Calculations on Ga substituting for Ge in SrMg2Zn2Ge2 in R-3m (1 in 8) with r²SCAN (remark: doubtful: it includes the strain energy of another functional's geometry) yield a ΔE_sub of -0.05 eV.

Calculations on W incorporated on the Ti sublattice (WTi) in TiNbSi in P31m (1 in 9) with optB88-vdW yield a DOS near EF (about ±0.4 eV) of 0.801 states/eV per atom.

With r2SCAN-L, we obtain for a neutral Al-on-Ca antisite (AlCa) (next to 12 Al, 1 Ca and 3 Y) in Ca3YAl8 in P3m1 (36-atom cell) a DOS near EF (about ±0.4 eV) of 0.526 states/eV per atom.

With r²SCAN, we obtain for the (010) ordered Mg0.25Zn0.75O surface in Cmcm (7.8 Å film) an ionization potential (IP) of 5.09 eV.

Calculations on the (101) Ba2La4Sb3O2 surface in I4/mmm (9.7 Å film) with HSE06 (remark: doubtful: it includes the strain energy of another functional's geometry) yield a specific surface energy of 0.70 J m⁻².

Calculations on the (10-10) Sc4RhInGa2 surface in R-3m (5.5 Å film) with HSE12s yield a WF of 3.53 eV.

Calculations on ordered Mg2.5Cd0.5La4Ge in I4/mmm with SG4 yield a DOS near EF (about ±0.4 eV) of 0.949 states/eV per atom and a formation energy referenced to the P4/mmm phases of Mg3La4Ge and Cd3La4Ge of -0.165 meV/atom.

Calculations on the (10-10) Y3PtIn5 surface in P-62m (19.2 Å film) with r²SCAN yield a specific surface energy of 1.04 J m⁻².

With rev-vdW-DF2, we obtain for the (100) BaAu2P4 surface in Fddd (4.9 Å film) (remark: doubtful: it includes the strain energy of another functional's geometry) a specific surface energy of 0.93 J m⁻².

Calculations on TaNb2Mo5 in I4/mmm with PET-MAD-S 1.6 (machine-learned potential) yield a volume per atom of 16.5 Å³/atom.

Experiment gives MoC (P-6m2) a = 2.901 Å (γ, hexagonal) and a density of 8.7 g/cm³ (γ, hexagonal). With r²SCAN, we obtain for WC-type MoC a unit-cell edge length a of 2.911 Å, a c-axis lattice parameter of 2.817 Å, a density of 8.671 g/cc, a mean nearest-neighbor separation of 2.193 Å and a mean separation ⟨d⟩ between molybdenum and its 6 closest neighbors of 2.193 Å.

With PET-OMat-S (machine-learned potential), we obtain for ZrV3Co2 in Fmm2 a highest phonon frequency at q = 0 for the cell used in the calculation of 301.2 cm⁻¹.

Calculations on the (001) surface of Cd2SiO4 in Fddd (14.8 Å film) with HSE06 yield a mean nearest-neighbor separation of 1.802 Å, a geometric slab thickness excluding atomic radii of 13.44 Å and a shortest interatomic distance d_min of 1.635 Å.

With PET-MAD-S 1.6 (machine-learned potential), we obtain for the (010) V3Al surface in Cmmm (6.4 Å film) a specific surface energy of 2.19 J m⁻².

Calculations on Pt3Ni5GeSi3 in Pm with r²SCAN yield a unit-cell edge length a of 6.084 Å, a length of lattice vector b of 3.561 Å and a c-axis lattice parameter of 7.028 Å.

Calculations on MgH2OCl2 in Pnma with HSE12 yield a computed minimum direct band gap of 7.365 eV.

With PBEsol, we obtain for a neutral Ga-on-Hf antisite (GaHf) (site 2 of 2) in Hf4GaAsN2 in P-6m2 (32-atom cell) a DOS near EF (about ±0.4 eV) of 0.334 states/eV per atom.

In experiments on undoped ZnSnSb2 (chalcopyrite, I-42d), the band gap is 0.4 eV (298 K). Calculations on vanadium incorporated on the Sn sublattice in chalcopyrite-type ZnSnSb2 (25% V) with TASK (remark: doubtful: the moment doesn't fit the electron count, so bands are partly filled on this k-mesh) yield a computed largest Eg near the Fermi energy of 0.234 eV and a computed E_gap (HOMO-LUMO) of 0.000 eV.

With PET-OMat-S (machine-learned potential), we obtain for Zr5Ru in C2/m a minimum optical phonon frequency ω_min at the Γ point (imaginary modes negative) of 80.43 cm⁻¹.

With r2SCAN+D3(BJ), we obtain for Bi incorporated on the Sn sublattice (BiSn) (site 5 of 5) in CdSn7O8 in Amm2 (7.14% Bi) a computed E_gap (HOMO-LUMO) of 0.000 eV.

Calculations on the (100) CuInSn surface in P4/nmm (6.7 Å film) with r²SCAN yield a specific surface energy of 0.65 J m⁻².

Calculations on CaZnP in C2/m with HSE06 yield a shortest interatomic distance d_min of 2.491 Å.

With PBEsol, we obtain for AgVF6 in C2/m a minimum optical phonon frequency ω_min at the Γ point (imaginary modes negative) of -35.04 cm⁻¹.

Calculations on a neutral As self-interstitial (As_i) in HfAsO4F in C2/m (28-atom cell) with PBEsol yield a net magnetic moment of the simulation cell (spin only) of 1 μB and a highest spin moment of any atom of 0.190 μB.

Calculations on Zr2SO3I4 in P1 with rev-vdW-DF2 (remark: doubtful: it relaxed to a cell whose proportions differ from the given one's by over 8%) yield a volume per atom of 27.4 Å³/atom.

Calculations on a neutral Zr vacancy (VZr) in a sheet of ZrBrCl (36-atom cell) with HISS (remark: doubtful) yield an electron affinity of 3.94 eV.

Calculations on the (100) Sn3O4 surface in Pbam (7.3 Å film) with r²SCAN yield an electron affinity of 4.23 eV.

With PBEsol, we obtain for a (100) thin film of Th2NSbO (about 10 Å thick, with Hf for the outermost Th) a WF of 3.58 eV.

Calculations on a neutral Co vacancy (6-fold site) in Ba2La2Co4O11 in Pmmm (38-atom cell) with r²SCAN yield a DOS near EF (about ±0.4 eV) of 0.339 states/eV per atom, a degree of spin polarisation around EF of -45.08 %, a net magnetic moment of the simulation cell (spin only) of 20.9 μB and a highest spin moment of any atom of 2.459 μB.

Calculations on Nb incorporated on the Hf sublattice (NbHf) (site 1 of 3) in Hf5RuZn4 in P4/mmm (1 in 20) with SG4 yield a computed E_gap (HOMO-LUMO) of 0.000 eV.

Calculations on a neutral Pd vacancy (VPd) in BaSrPdAl in R3m (28-atom cell) with r²SCAN yield a DOS near EF (about ±0.4 eV) of 0.888 states/eV per atom.

With Stillinger-Weber (force field), we obtain for ordered Cd0.4Hg0.6Se0.2Te0.8 in C2 a speed of sound (shear waves, polycrystal) of 1.562 km/s and a Debye temperature from elastic constants of 163.2 K.